Simulation summary

Formula	Case	Functional	Remark	Thermodynamically stable charge state with E_F at the 4H-SiC valence band maximum [e]	q at E_F = E_CBM (4H-SiC) [e]
threefold-coordinated C atom with one dangling bond and three Si neighbours, near the interface between SiO2 and 4H-SiC(11-20)	site 0.9 Å into 4H-SiC from slab interface 1	hybrid DFT (HSE06)	one site in one model; shallow levels aren't counted	0.00	-1